Simulation summary

[r2SCAN ΔSCF] non-crystalline InGaZnO4 formed by cooling at 270 kelvin per picosecond, Ga atom (neighbours O at 1.82, 1.86, 1.89 and 1.93 Å; nearest metal Zn at 3.27 Å; 2.43 Å from the defect) at interstitial H (charge +1; as a hydroxyl; nearest metals Ga at 2.4 Å, In at 2.6 Å, In at 2.8 Å, Zn at 2.9 Å and Ga at 3.1 Å) (remark: not checked against measurements; a learned potential made the glass; without the cell's charged background, about 0.2 eV higher per unit of positive charge): Ga 2p core-level shift (CLS) from the mean Ga binding energy in the pristine film = 0.28 eV